With r²SCAN, we obtain for the (013) surface of Ni7Zn2Ga3 (Fmmm) (no spin) a surface formation energy of 1.60 J/m².